unsupported (100) thin film of brookite-phase TiO2 with 6 cation layers, indexed with a = 9.2 Å, b = 5.4 Å, c = 5.1 Å, 1 × (O → 2 F) per 28 Å² surface cell on each side
functional: one-shot HSE06 on r2SCAN+rVV10 orbitals and geometries
remark: not checked against measurements; these methods wrongly put other TiO2 phases below rutile
energy relative to the bulk rutile (P42/mnm) phase and free HF and H2O at 0 K: -21.1 meV per cation
parent-crystal energy referenced to the bulk P42/mnm rutile phase: -42.7 meV per cation